Calculated properties

MgHgPb₂S₂Se₂ (space group P2/m, no. 10) / WC (remark: doubtful: it includes the strain energy of another functional's geometry) / formation energy: -0.59 eV/atom
ScBiS2 (space group C2/c) / AM05 (remark: doubtful: it includes the strain energy of another functional's geometry) / formation energy: -1.29 eV/atom
YNiCuSi₂ (space group I4̄m2, no. 119) / r²SCAN / formation energy: -0.75 eV/atom
Li₃PS₂O₂ (space group Fmm2, no. 42) / PBEsol / formation energy: -1.63 eV/atom
Ru2Ni2Cu (space group I4/mmm) / HSE06 (remark: doubtful: it includes the strain energy of another functional's geometry) / formation energy: 0.21 eV/atom
VGe₂O₆ (space group C2/c, no. 15) / PBEsol / formation energy: -1.85 eV/atom
ZnCoTe2O6 (space group P21/c) / r²SCAN / formation energy: -1.17 eV/atom
Ta₅Te₂ (space group I4/mmm, no. 139) / PET-OMAD-S (machine-learned potential) (remark: doubtful: it includes the strain energy of another functional's geometry) / formation energy: -0.20 eV/atom
NaSnBr₃ (space group Cmc2₁, no. 36) / HSE06 (remark: doubtful: it includes the strain energy of another functional's geometry) / formation energy: -1.18 eV/atom
LuAlH₆ (space group Fm3̄m, no. 225) / PBEsol / formation energy: -0.08 eV/atom
CdHg₃Mg₄S₂Se₆ (space group Cm, no. 8) / PET-OMAD-S (machine-learned potential) / formation energy: -0.76 eV/atom
LiP (space group P2₁/c, no. 14) / PBEsol / formation energy: -0.55 eV/atom
Hf₃NiC (space group Cmcm, no. 63) / PBEsol / formation energy: -0.63 eV/atom
CaRuGa₂ (space group Pnma, no. 62) / HSE06 (remark: doubtful: it includes the strain energy of another functional's geometry) / formation energy: -0.50 eV/atom
K₂Ir₂TeSe₃ (space group Cm, no. 8) / PBEsol / formation energy: -0.56 eV/atom
ScInZnSe3 (space group Cmcm) / optPBE-vdW (remark: doubtful: it includes the strain energy of another functional's geometry) / formation energy: -1.03 eV/atom